Computed values

* Yb-doped polar orthorhombic HfO$_2$ (Pca2₁) with Yb on 12.5% of cation sites and charge-compensating vacancies on 3.12% of O sites, relaxed lattice parameters and positions (zero stress), one Hf$_{28}$Yb$_4$O$_{62}$ SQS, no configurational averaging: DFT (LDA) (remark: not checked against measurements) Hill bulk modulus 226 GPa, Hill shear modulus 95 GPa
* CH$_2$F$_2$ adsorbed on the α-cristobalite SiO$_2$ (101) surface (4.9 single silanols nm⁻²), non-dissociative adsorption, θ = 0.61 nm⁻²: r²SCAN+rVV10 (remark: this method missed its lab check) adsorption energy (negative if bound) -0.36 eV
* Cu (space group No. 225), Rh_Cu + C_i defect complex, supercell with 108 lattice sites: PBEsol on rescaled r²SCAN geometries (remark: not checked against measurements) binding energy (of the most stable configuration found, positive if they attract) 0.534 eV
* H$_2$O* dissociation to OH* and H* on the PhEt-covered Ru(0001) surface (1.3 PhEt/nm²), 1.59 nm² cell, PhEt: ethylbenzene: harmonic transition-state theory on RPBE//rev-vdW-DF2 log10 of the forward rate constant in s⁻¹ (200 °C) 7.3, log10 of the forward rate constant in s⁻¹ (300 °C) 8.3, log10 of the forward rate constant in s⁻¹ (400 °C) 8.9, log10 of the backward rate constant in s⁻¹ (300 °C, per site at unit coverages) 5.3
* single tantalum adatom on suspended monolayer MoTe$_2$ (1H polytype) without defects: rev-vdW-DF2 on r²SCAN+rVV10 geometries (remark: not checked against measurements; the top is a crossing of two electronic states; assumes that the spin changes freely) barrier to pass through the sheet from its deepest site 4.27 eV
* amorphous indium-zinc oxide (1:3 In:Zn), Zn atom (bonded to 4 O at 1.89 to 2.08 Å), pristine structure from quench run 2: LAK on r²SCAN geometries (remark: such values missed their lab check; a learned potential made the glass) quadrupole coupling C_Q of ⁶⁷Zn -25.2 MHz
* N-doped m-HfO$_2$ (P21/c), 3.12% of anion sites substituted, with 1.56% compensating O vacancies, epitaxially matched to polar-phase (111) at -2% in-plane biaxial strain, oriented to minimize its own energy, Hf$_{32}$O$_{61}$N$_2$ cell: r²SCAN+rVV10 (remark: the monoclinic phase is strongly distorted) mean Born effective charge of Hf 5.14 e, mean Born effective charge of N -3.09 e, mean Born effective charge of O -2.59 e
* H/Si(110) (1 H on each first-layer Si), reaction Si-H* + Si2H6 → Si-SiH2(SiH3)* + H2, surface cell area 1.25 nm², p = 10 Pa: transition-state theory on ωB97M-V//r²SCAN+rVV10 (remark: r2SCAN+rVV10 missed its lab check on sticking probabilities; with estimated vibrations) log10 of the net rate per site in s⁻¹, ignoring competing reactions (150 °C) -29.7, log10 of the net rate per site in s⁻¹, ignoring competing reactions (250 °C) -23.8, log10 of the net rate per site in s⁻¹, ignoring competing reactions (350 °C) -19.7, log10 of the net rate per site in s⁻¹, ignoring competing reactions (450 °C) -16.7
* β-Ga2O3 (C2/m) with Zr on 2.5% of the Ga sites (9.5×10²⁰ cm⁻³), periodic array of neutral dopants, site beside 6 O, at the undoped r2SCAN lattice, no spin-orbit coupling: TASK on r²SCAN geometries (remark: not checked against measurements) Fermi level above the conduction band edge 0.944 eV
* a-Si$_2$N$_2$O, reaction Si-N + HF → Si-F + H-N of one molecule with one Si-N bond, scission of a representative 1.75 Å bond, with 4 N around the attacked silicon and 3 Si around the leaving nitrogen, whose other bonds lie 109° and 121° from it: transition-state theory on r²SCAN+rVV10 (remark: not checked against measurements; a learned potential made the glass; may be several orders of magnitude too high; the attacked bond doesn't fully break; no tunnelling or back reaction) log10 of the rate constant in s⁻¹ (once the molecule is beside the bond, 25 °C) -18.7, log10 of the rate per bond in s⁻¹ (in equilibrium with the gas at 1 bar, 25 °C) -19.3
* TiAl$_3$ (space group No. 139), C interstitial, most favorable position, C surrounded by 4 Al and 2 Ti atoms, supplied by CH$_4$ decomposition with H$_2$ evolution: RPBE on rescaled r²SCAN geometries (remark: not checked against measurements) solution energy (without zero-point energy) 1.87 eV, solution energy (with zero-point energy from r2SCAN) 1.34 eV
* gaseous SeMe⁺, triplet, cation of: methylselenium: B2GP-PLYP-D3(BJ)//ωB97X-D3(BJ) (remark: the singlet is spin-contaminated, so the true gap is probably about twice this) electronic energy of the singlet relative to the triplet 0.43 eV
* Mn at the coincidence interface of Mo(110) with Ti-terminated TiN(111), one solute atom per 0.98 nm², matched at 14:13 surface cells, rotated by 0.8°, TiN strained by 0.2% and -2.7%: DFT (r2SCAN) (remark: this method missed its lab check; an idealized interface, with no sites tried inside the TiN) Rice-Wang change in the work of separation per solute atom (negative if embrittling) (solute on the Mo fracture surface) -0.57 eV, change in the work of separation per area (solute on the Mo fracture surface) -0.09 J/m²
* Sn-substitutional O in freestanding ML SnO: hybrid DFT (HSE06) (remark: the same atoms are lower as another defect; such sites, shapes and spins missed their lab check) net spin moment (charge +1) 1 μB, net spin moment (charge 0) 0.0 μB, net spin moment (charge -1) 1 μB, net spin moment (charge -2) 0.0 μB
* PtAl$_2$ (space group No. 225), (210) face, outer planes as cut: Al2/Pt/Al2/Pt at depths of 0.0/0.7/1.3/2.0 Å: r²SCAN+rVV10//rev-vdW-DF2 (remark: not checked against measurements) work function 4.4 eV
* gas-phase ligand exchange between Ga(CH$_3$)$_3$ and AlH(CH$_3$)$_2$ to form GaH(CH$_3$)$_2$ and Al(CH$_3$)$_3$: ωB97X-D3(BJ) Ga-C distance (reacting bond in the first reactant) 1.97 Å, Ga-C Mayer bond order (reacting bond in the first reactant) 1.03, Hirshfeld charge on the Ga in the first reactant 0.52 e, Al-H distance (reacting bond in the second reactant) 1.59 Å, Al-H Mayer bond order (reacting bond in the second reactant) 0.94, Hirshfeld charge on the Al in the second reactant 0.55 e